DFT results

r2SCAN+rVV10 with HSE06 band edges run on film of Mn3Ga(001) on MgSe(100) (remark: this method failed a lab check: a barrier's change between two metals on one substrate) finished: Φ_Bn = -0.08 eV, Φ_Bp = 2.61 eV
r2SCAN+rVV10 with HSE06 band edges run on I4/mmm MoSi2(001) on Pnma GeS(100) (remark: this method failed a lab check: a barrier's change between two metals on one substrate) finished: Φ_Bn = 0.65 eV, Φ_Bp = 1.04 eV
r2SCAN+rVV10 with HSE06 band edges run on Fm-3m Al(111) on P21/m V2O5(001) (remark: this method failed a lab check: a barrier's change between two metals on one substrate) finished: Φ_Bn = 0.30 eV, Φ_Bp = 2.53 eV
r2SCAN with HSE06 band edges run on YAu/ZnO(10-10) interface (remark: this method failed its lab check) finished: Φ_Bn = -0.27 eV, Φ_Bp = 2.77 eV